DFT results

crystal	space group	system	method	remark	result
amorphous InGaZnO4 of low density (5.24 g/cm³)	-	Zn atom (neighbours O at 1.88, 1.92, 2.03 and 2.16 Å; nearest metal In at 3.09 Å; 3.86 Å from the defect) at an O vacancy (charge +2; the missing O was bonded to 3 In and 1 Zn; nearest metals In at 2.4 Å, In at 2.6 Å, Zn at 2.8 Å, In at 3.2 Å and Zn at 3.3 Å)	HSE06 on r2SCAN geometries	such values missed their lab check; a learned potential made the glass; includes a lasting rearrangement of the glass; the sign means little, as η is near 1	⁶⁷Zn quadrupole coupling constant (C_Q) -30.9 MHz; ηQ 0.97
the product complex of the gas-phase ligand exchange HfF4 + AlH3 → HfHF3 + AlH2F	-	singlet	ωB97X-D3(BJ)	-	ΔS(298 K, 1 bar) relative to separated reactants -130.6 J/(mol K); r_F–Al (extra reactant–reactant bond) 1.83 Å; MBO(F–Al) for the additional bond between reactants 1 and 2 0.57; net charge of the first reactant fragment from Hirshfeld population analysis -0.01 e
amorphous OsSi	-	melt-quenched	LDA on PBEsol geometries	not fully relaxed; a learned potential made the glass	total DOS per atom at the Fermi energy 0.42 states/(eV atom); energy above the Pm-3m crystal 0.274 eV/atom
OH-terminated amorphous SiO₂ (4.1 OH nm⁻²)	-	C atom (in a molecule with no bond to the surface; bonded to 2 C and Si) of intact adsorbed SiPh(OMe)3, θ = 0.69 nm⁻²	PBEsol ΔSCF on r2SCAN+rVV10 geometries	not checked against measurements; one small patch, and a learned potential made the glass; the surface is metastable, as it has a lower form	core-level C 1s binding-energy shift (relative to C bonded to 2 C and Si in gaseous SiPh(OMe)3) -0.24 eV
hydrogenated amorphous silicon carbide (SiC:H) with 42% H (modelled as Si40C44H60)	-	one HF molecule, at one cell's bottleneck, centred 1.13 Å from the nearest atom of the undisturbed glass, closest contact H to H 1.68 Å	transition-state theory on r2SCAN+rVV10	not checked against measurements; the glass is a bond-switching model; uncertain by an order of magnitude or more; a real film may be far more permeable	cell-specific log10 permeability (mol/(m s Pa), dilute gas, T = 200 °C) -22.5; cell-specific log10 permeability (mol/(m s Pa), dilute gas, T = 400 °C) -20.2
MoCl₄ on the (110) surface of molybdenum precovered with 10.7 silicon atoms per nm²	-	in-plane cell area 1.12 nm²	optB88-vdW//rev-vdW-DF2	the same calculation in rev-vdW-DF2 missed its lab check on clean surfaces	adsorption energy E_ads (negative = bound) -2.25 eV
Al1 Pt2	Pmma	relaxed using the r2SCAN functional, b the shortest axis and a the longest	PBEsol + Boltzmann transport with a constant relaxation time	the same calculation in r2SCAN missed its lab check on Hall coefficients for a constant mean free path; the mean Hall coefficient's sign depends on the scattering that is assumed	295 K ordinary Hall coeff. (low field, B along a, − for electrons, + for holes) -19.0 ×10⁻¹⁰ m³/C; ordinary RH at 295 K (H ∥ b, low-field limit, negative if electron-like) -19.7 ×10⁻¹⁰ m³/C; low-field ordinary Hall coeff. (295 K, B ∥ c, n-type negative) 2.53 ×10⁻¹⁰ m³/C; ordinary Hall effect (OHE) coefficient averaged over orientations at 295 K (weak field, negative for electrons) -12.1 ×10⁻¹⁰ m³/C
a-In-Ga-O (cation ratio In:Ga = 3:1)	-	In atom (bonded to 5 O at 2.05 to 2.24 Å) (the lower in coupling of 2 such), sample 3, generated by quenching, no defect introduced	LAK on r2SCAN geometries	such values missed their lab check, which had only other elements; a learned potential made the glass	QCC C_Q for In-115 98 MHz
bcc Nb symmetric tilt GB (Σ = 33, boundary plane (118), rotation axis [11̄0])	-	-	r2SCAN meta-GGA	not checked against measurements	work of separation W_sep to relaxed, clean crystal surfaces 4.12 J/m²; work of separation of the perfect crystal along the grain boundary planes 5.08 J/m²
freestanding HfO₂ membrane with (101) faces and 6 cation layers, derived from the tetragonal P42/nmc polymorph	-	indexed on a 3.6 × 3.6 × 5.2 Å cell, bare, doped with 1 Ce for Hf per 45 Å² cell, dopants in the middle layers	PBEsol on r2SCAN+rVV10 geometries	not checked against measurements	solution energy (taking up fluorite CeO2 and giving off monoclinic HfO2) 0.320 eV per Ce; vacuum-level step change abs(ΔE_vac(doped) − ΔE_vac(undoped)) 0.01 eV
B segregated to the (213̄1) twin boundary of hcp Ru	-	one impurity atom per 0.93 nm²	r2SCAN meta-GGA	not checked against measurements; the host has moments that may be an artifact	segregation energy to the free surface from an interstitial site in bulk ruthenium, solute left where cleavage leaves it (negative if bound) -1.80 eV
beta-Si₃N₄ (0001) surface bearing 6.0 NH₂ and 6.0 NH per nm²	-	etch step (*N)2SiF2 + H2(g) → (*N)SiHF2 + *NH (H2 breaking the Si-N back bond; once the site has reacted with 1 HF; the site also has a dative bond to *NH2), surface area of 1.50 nm² per cell	r2SCAN+rVV10	this method missed its lab check on barriers	activation barrier relative to the adsorbed state 1.70 eV; apparent activation barrier relative to the separated reactants 1.61 eV
step in which adsorbed C₂H₅ and adsorbed O react to give adsorbed CH₃CH and adsorbed OH on Cu(111)	-	-	harmonic transition-state theory on rev-vdW-DF2	this method missed its lab check on barriers	lg(kf/s⁻¹) at 200 °C, site-normalised, unit coverages 2.8; lg(kf/s⁻¹) at 300 °C, site-normalised, unit coverages 4.6; lg(kf/s⁻¹) at 400 °C, site-normalised, unit coverages 5.8; lg(k_rev/s⁻¹) at 300 °C, site-normalised, unit coverages 4.9
Al-doped rutile TiO₂ with 1 Al replacing Ti and 1 interstitial H per 8 formula units	-	energetically preferred among sampled configurations, mechanically free, P1 structure	HSE06 on r2SCAN+rVV10 geometries	not checked against measurements	calculated Eg 3.72 eV
amorphous-phase Ga₂O₃	-	Ga atom (bonded to 5 O at 1.85 to 2.12 Å), sample 1, generated by quenching, no defect introduced	HSE06 on r2SCAN geometries	such values missed their lab check; a learned potential made the glass	C_Q(⁷¹Ga) -22.5 MHz
nickel monosilicide (NiSi)	Pnma	off-center substitutional O at the Ni site	r2SCAN meta-GGA	-	Ω_rel (supercell size: 192 sites) 1.6 Å^3; nearest defect atom–Si distance 1.73 Å; off-centre displacement of the O defect atom from its site 1.16 Å; Bader charge of the O defect atom -1.78 e
B–Se pair (neutral atoms, isolated)	-	lowest state identified, atoms colliding head-on, vs. initial relative kinetic energy	scalar-relativistic CCSD(T)	not checked against measurements	classical turning point at 1 eV 1.333 Å; classical turning point at 3 eV 1.287 Å; classical turning point at 10 eV 1.178 Å; classical turning point at 30 eV 1.008 Å; classical turning point at 100 eV 0.757 Å; classical turning point at 300 eV 0.540 Å
Ti adatom on free-standing 1L 1H-MoSe₂ with one V_Mo point defect	-	adsorption minimum, periodically repeated 80-atom sheet	HSE06+rVV10 on r2SCAN+rVV10 geometries	-	E_HOMO − E_vac (atom side) -5.75 eV; E_LUMO vs. vacuum level on the side with the atom -5.05 eV
α-Al2O3	R-3c	Cl on O's site next to a vacancy of Al, charge -1, spin 1/2, about C1 symmetry	HSE06 hybrid DFT	-	summed spin population Σρ(Al) -0.01 electrons; summed spin population Σρ(Cl) 0.06 electrons; summed spin population Σρ(O) 0.95 electrons
regular Si-N bond near the interface of Si3N4 on the polar faces of GaN	-	1.1 Å into the amorphous Si3N4 from interface 2, the N face, (000-1), of GaN against Si3N4, total charge 0, reaction: Si-N + H2 → Si-H + H-N	HISS	one path at one site in one model; the bonds that change differ from those named; not checked against measurements	EIS − E(site⁰) − E(H₂, gas) 0.14 eV; saddle-point energy relative to the neutral site and H₂ at infinite separation 2.49 eV; FS energy referenced to the separated reactants, neutral site and gas-phase H₂ 0.00 eV
Si(100)-(2×1) surface with every surface dimer terminated by one H per atom	-	etch step (*Si)2(*SiH)GeH + H2O2(g) → (*Si)(*SiH)GeH(OH) + *Si(OH) (H2O2 breaking the Ge-Si back bond; Ge in place of the reacting Si atom), surface area of 1.18 nm² per cell	r2SCAN+rVV10	-	zero-point energy correction to the pre-reaction adsorption energy 0.04 eV; ZPVE correction to ΔE_rxn (product relative to separated reactants) 0.05 eV
4H-SiC	P63mc	Zn on C's site, 4H polytype, hexagonal (h) C site, charge +1, 3 unpaired electrons, no free-carrier scattering, 1e20 defects/cm³, 300 K, relaxation-time approximation	HSE06 (partly with r2SCAN force constants) + T-matrix and Boltzmann transport	the same calculation in r2SCAN missed its lab check on dopants that give free carriers; the defect's scattering is probably a little low; leaves out scattering by the defect's spin or reorientation; from a small supercell, whose images affect the defect strongly	cut-off frequency below which phonon modes account for 50% of the lattice heat conduction 2.6 THz; MFP at the 50% point of the phonon thermal conductivity accumulation function 1400 nm
D019 Al₃Y	P6₃/mmc	-	HSE06 hybrid DFT	not checked against measurements	SF, summed over both spins 17.1 Å⁻²; average Fermi velocity 7.86 ×10⁵ m/s; g(EF), electronic density of states per atom at the Fermi level 0.291 states/(eV atom)
COOH* -> CO₂* + H* on δ-Ni₂Si(100) with Ni termination, in the b < a < c setting	-	-	rev-vdW-DF2	-	O–H distance in the transition state, breaking bond 1.39 Å; imaginary frequency of the transition state (magnitude, rigid slab) 1223 cm⁻¹; q_Bader(ads) at the TS -0.35 e; E_ZPE(TS) − E_ZPE(IS) -0.21 eV